DFT results

reaction Mo(C6H6)* → Mo(cyclo[CCHCHCHCHCH])* + H* on Mo/N-terminated β-Mo2N(001); harmonic transition-state theory on optB88-vdW//rev-vdW-DF2 (remark: the same calculation in rev-vdW-DF2 missed its lab check on barriers); log10 of the rate constant of the forward reaction in s⁻¹ at 200 °C 4.7; log10 of the rate constant of the forward reaction in s⁻¹ at 300 °C 6.0; log10 of the rate constant of the forward reaction in s⁻¹ at 400 °C 6.9; log10 k_b (s⁻¹ per site, unit coverages) at 300 °C 7.0
surface reaction CH₃C(CH₃)N_ads → CH₃C(CH₂)N_ads + H_ads on CoSi(100), Co/Si termination; harmonic transition-state theory on rev-vdW-DF2 (remark: this method missed its lab check on barriers); log10 of the rate constant of the forward reaction in s⁻¹ at 200 °C 2.7; log10 of the rate constant of the forward reaction in s⁻¹ at 300 °C 4.3; log10 of the rate constant of the forward reaction in s⁻¹ at 400 °C 5.5; log10 k_b (s⁻¹ per site, unit coverages) at 300 °C 9.3
the reaction SiH2Cl* → SiH2* + Cl* on Rh(211); harmonic transition-state theory on optB88-vdW//rev-vdW-DF2 (remark: the same calculation in rev-vdW-DF2 missed its lab check on barriers; a bond is so stretched that an adsorbate may be little more than its pieces); log10 of the rate constant of the forward reaction in s⁻¹ at 200 °C 11.9; log10 of the rate constant of the forward reaction in s⁻¹ at 300 °C 12.0; log10 of the rate constant of the forward reaction in s⁻¹ at 400 °C 12.0
BH₃* → BH₂* + H* on Mo(110) precovered with 8.9 Cl/nm², cell cross-section 1.12 nm^2; harmonic transition-state theory on optB88-vdW//rev-vdW-DF2 (remark: the same calculation in rev-vdW-DF2 missed its lab check on clean surfaces' barriers; the layer rearranges into a higher form than its reference, and a lower one may exist); log10 of the rate constant of the forward reaction in s⁻¹ at 200 °C 9.6; log10 of the rate constant of the forward reaction in s⁻¹ at 300 °C 10.2; log10 of the rate constant of the forward reaction in s⁻¹ at 400 °C 10.6; log10 k_b (s⁻¹ per site, unit coverages) at 300 °C 8.3
the reaction RhF5* → RhF4* + F* on Al/Rh-terminated RhAl(110); harmonic transition-state theory on RPBE//rev-vdW-DF2; log10 of the rate constant of the forward reaction in s⁻¹ at 200 °C 12.2; log10 of the rate constant of the forward reaction in s⁻¹ at 300 °C 12.2; log10 of the rate constant of the forward reaction in s⁻¹ at 400 °C 12.3; log10 k_b (s⁻¹ per site, unit coverages) at 300 °C 0.6
the reaction CH3CH2CH3* → CH3CH2CH2* + H* on Al/Ni-terminated NiAl(110); harmonic transition-state theory on optB88-vdW//rev-vdW-DF2 (remark: the same calculation in rev-vdW-DF2 missed its lab check on barriers); log10 of the rate constant of the forward reaction in s⁻¹ at 200 °C -2.2; log10 of the rate constant of the forward reaction in s⁻¹ at 300 °C 0.2; log10 of the rate constant of the forward reaction in s⁻¹ at 400 °C 2.0; log10 k_b (s⁻¹ per site, unit coverages) at 300 °C 7.1; log10 of the probability of reaction per surface impingement from the gas at 300 °C -11.9
CH₃CH₂NHCH₃(ads) → CH₃CHNHCH₃(ads) + H(ads) on the Ru(101̄5) surface; harmonic transition-state theory on RPBE//rev-vdW-DF2; log10 of the rate constant of the forward reaction in s⁻¹ at 200 °C 8.3; log10 of the rate constant of the forward reaction in s⁻¹ at 300 °C 9.1; log10 of the rate constant of the forward reaction in s⁻¹ at 400 °C 9.6; log10 k_b (s⁻¹ per site, unit coverages) at 300 °C 4.6; log10 of the probability of reaction per surface impingement from the gas at 300 °C -3.1
scission of AlBrCl₂* into AlBrCl* and Cl* on γ-TiAl(110) terminated by Al; harmonic transition-state theory on optB88-vdW//rev-vdW-DF2 (remark: the same calculation in rev-vdW-DF2 missed its lab check on barriers); log10 of the rate constant of the forward reaction in s⁻¹ at 200 °C 10.6; log10 of the rate constant of the forward reaction in s⁻¹ at 300 °C 11.0; log10 of the rate constant of the forward reaction in s⁻¹ at 400 °C 11.3; log10 k_b (s⁻¹ per site, unit coverages) at 300 °C 11.8; log10 of the probability of reaction per surface impingement from the gas at 300 °C 0.0